CsZnIn2Cl5 (I4/mcm) by r²SCAN+rVV10 -> Vzz at the Cs nucleus -0.87 ×10²¹ V/m², asymmetry parameter of the electric field gradient at Cs 0.00, unsigned quadrupole coupling constant (QCC) of Cs 0.072 MHz, highest-frequency Cs NQR line 0.015 MHz, Vzz at the Zn nucleus -1.51 ×10²¹ V/m², asymmetry parameter of the electric field gradient at Zn 0.00
C5H4CuNS (C2/c) by r²SCAN+rVV10 shifted to the HSE06 gap -> n∞ 2.06, ε_inf 4.24, n(589 nm) 2.24, long-wavelength birefringence 0.182, birefringence at 589 nm 0.309, constringence 5.1